First-principles data

crystal & case & theory & remark & minimum bond distance r_min(O–Hf) [angstrom] & d_max(O–Hf) [angstrom] & d(O–Hf_ads) [angstrom] \\
\hline
hydroxylated monoclinic HfO2(-111) surface (2.3 terminal OH/nm², 2.3 bridging OH/nm²) & surface O atom (bonded to 3 Hf, and to Hf of the adsorbate; 1.5 Å below the adsorbate-free surface's top heavy atom) beside the adsorbed product of the step O-H* + O-Hf(NEt2)3* → (O)2Hf(NEt2)2* + HNEt2 (earlier: Hf(NEt2)4 binds at O-H and loses NEt2 as HNEt2), coverage 0.76 per nm² & r2SCAN+rVV10 & the product may have lower forms & 2.17 & 2.27 & 2.26 \\